First-principles data

Crystal, Space group, Theory, Volume [A^3/atom]
Pd5SnSi, P4/mmm, r²SCAN, 15.7
GaAlTeO6, P-421m, HSE06, 9.9